Calculated properties

Compound, Symmetry, Case, Method, Remark, Result
m-HfO₂, -, "Mn-on-Hf substitution, net magnetization 3 μB (q = 0), 4 μB (q = -1)", HISS, the host also self-traps holes; such values missed their lab check, vertical emission energy if radiative (hole capture at charge -1) 0.79 eV; vertical photoionization energy (hole release from charge 0) 3.59 eV
wurtzite AlN with B on 16.7% of the cation sites and Y on 16.7% of the cation sites, -, "stress-free, one quasi-random Al32B8Y8N48 cell, single domain", LDA, the same calculation in r2SCAN+rVV10 missed its lab check, "piezoelectric constant d33 11.3 pm/V; piezoelectric constant d31 -5.1 pm/V; piezoelectric constant d15 -4.2 pm/V; piezoelectric constant d33,f of a clamped film (along c) 7.17 pm/V"
"Ge(111), with one H on each top Ge atom", -, "etch step (*Ge)3GeH + H2O(g) + H2O(g) → (*Ge)2GeH(OH) + *GeH + H2O(g) (H2O breaking the Ge-Ge back bond, with a second H2O as the proton's relay), 1.25 nm² cell", r2SCAN+rVV10, "its k-points omit Γ, so the gap may be too wide", "highest occupied level of the slab (before the step, relative to vacuum) -4.69 eV; lowest unoccupied level of the slab (before the step, relative to vacuum) -3.21 eV; highest occupied level of the slab (after the step, with any gaseous product gone, relative to vacuum) -4.56 eV"
the gas-phase dissociation Te(SiH3)Cl⁻ → Te(SiH3)⁻ + Cl, -, -, ωB97M-V//ωB97X-D3(BJ), not checked against measurements, dissociation energy at 0 K 2.06 eV
OSiO_ads → SiO_ads + O_ads on silicon-terminated TaSi₂(101̄2), -, -, rev-vdW-DF2, not checked against measurements; the surface itself rearranges, reaction energy (each species adsorbed separately) -0.29 eV
Si, -, "substitutional Ni, net magnetization 1 μB (q = -1), 2 μB (q = -2)", DD-r2SCAN, the spin is unsure, mass-weighted displacement ΔQ between the charge states (-1/-2) 1.53 amu^½ Å; largest displacement of an atom between the charge states (-1/-2) 0.09 Å
"InGaZnO₄ (amorphous, low density, 5.53 g/cm³)", -, "O atom (neighbours Zn at 1.95 Å (which has 4 O), Zn at 1.95 Å (5 O), In at 2.04 Å (5 O); 2.46 Å from the defect) at interstitial H (charge -1; as H on metal; nearest metals In at 1.7 Å, Zn at 2.7 Å, In at 2.7 Å, Zn at 3.9 Å and Ga at 3.9 Å)", HSE06 ΔSCF on r2SCAN geometries, "not checked against measurements; a learned potential made the glass; usually not the lowest form at this charge; includes a lasting rearrangement of the glass; without the cell's charged background, about 0.2 eV higher per unit of positive charge", core-level O 1s binding-energy shift (relative to its element's mean in the defect-free film) -0.91 eV
hexagonal YZn₅, "P6/mmm, #191", structure optimized with r2SCAN, r2SCAN + SOC + Boltzmann transport with a constant relaxation time, the same calculation in r2SCAN missed its lab check on Hall coefficients for a constant mean free path, ordinary weak-field Hall coefficient at 295 K (negative if electron-like) (field along a) 2.19 ×10⁻¹⁰ m³/C; ordinary weak-field Hall coefficient at 295 K (negative if electron-like) (field along c) 3.51 ×10⁻¹⁰ m³/C; ordinary weak-field Hall coefficient at 295 K (negative if electron-like) (averaged over directions) 2.63 ×10⁻¹⁰ m³/C
Sr-doped polar orthorhombic HfO₂ (Pca2₁) with Sr on 3.12% of cation sites and charge-compensating vacancies on 1.56% of O sites, -, "coherently strained (001) film, -1% biaxial, disorder represented by one Hf₃₁SrO₆₃ quasirandom cell, single ferroelectric domain, 1-axis long, 3-axis parallel to the fluorite-referenced polarization", r²SCAN, not checked against measurements, elastic constant C11 411 GPa; elastic constant C22 395 GPa; elastic constant C33 404 GPa; elastic constant C23 135 GPa; elastic constant C13 124 GPa; elastic constant C12 166 GPa
AlAs, -, "Fe-on-Al substitution, at the chemical-potential limit giving the lowest formation energy, Δμ(Fe) = 0 eV, Δμ(Al) = -1.03 eV (elemental references)", r2SCAN with HSE06 band edges, not checked against measurements, formation energy with Fermi level at valence band top (charge 0) 0.99 eV; formation energy with Fermi level at valence band top (charge -1) 2.23 eV; formation energy with Fermi level at valence band top (charge -2) 4.69 eV; formation energy with Fermi level in mid gap 0.99 eV
amorphous HfO2 on amorphous SiO2, -, model's 14 Hf atoms bonded to seven O in the amorphous HfO2 in a stack, PBEsol on HSE06 geometries, atoms' shifts narrowly missed their lab check; one small model of the interface; the frozen core made Hf's shifts 21% too large in test molecules, mean initial-state Hf 4f binding-energy shift (relative to the mean line inside the amorphous HfO2) 0.02 eV; lowest initial-state Hf 4f binding-energy shift (relative to the mean line inside the amorphous HfO2) -0.40 eV; highest initial-state Hf 4f binding-energy shift (relative to the mean line inside the amorphous HfO2) 0.52 eV
vacancy–substitutional complex V_Te–Ti_Mo in a freestanding 2H-MoTe₂ sheet, -, -, rev-vdW-DF2, "a lower bound, as the guest's own compounds aren't counted; not checked against measurements", "formation energy when neutral (Mo-rich, with Ti from hcp Ti) 1.44 eV; formation energy when neutral (Te-rich, with Ti from hcp Ti) 1.17 eV"